DFT results

- α-cristobalite SiO2(101) with 4.9 single silanols per nm², band of the O-C stretch of CH3 bonded to O (one mode per cell) at the reacting site after the step O-HfCl3* + MeOH → O-HfCl2(OMe)* + HCl (earlier: HfCl4 binds at O-H and loses Cl as HCl), 1.6 nm² cell: r²SCAN+rVV10 (remark: such values missed their lab check in r2SCAN+rVV10; the product may have lower forms) band position (harmonic approximation) 1119 1/cm, harmonic wavenumber ν̃ of the deuterated analogue (D instead of H) 1122 1/cm